Calculated properties

Task: estimate the r2SCAN on HSE06 geometries result for a Znᵢ center in diamond cubic Si (Fd-3m, #227) (charge +1, spin 1/2, about Td symmetry, nucleus: Si with 4 Si at 2.36 Å, 7.08 Å from the atom with the most spin, mean of 4 alike) (remark: probably depends on the cell's size).
Answer: local spin population from Voronoi analysis 0.000 electrons